Calculated properties

Within DFT (r2SCAN), ZrFe₂Ge₂ in I4/mmm is found to have a calculated band gap Eg of 0.00 eV. Within DFT (r2SCAN), Mg₂Al₂O₅ in Cm is found to have a calculated band gap Eg of 4.72 eV. Li₃MgBe₂P₃ in I4mm was studied in hybrid DFT (HSE06), where its calculated band gap Eg equals 0.52 eV. B₂Te₃S₆ in R3̄c was studied in hybrid DFT (HSE06), where its calculated band gap Eg equals 1.14 eV. Within DFT (r2SCAN), Li3YMn2Zr2N6 in Cm is found to have a calculated band gap Eg of 1.31 eV. Within DFT (r2SCAN), SrSb₂Te₄ in C2/m is found to have a calculated band gap Eg of 0.59 eV. ScRuN in P3 was studied in DFT (r2SCAN), where its calculated band gap Eg equals 0.00 eV. Within r2SCAN+U+rVV10, LiMnVO₄ in Pnma is found to have a calculated band gap Eg of 2.15 eV.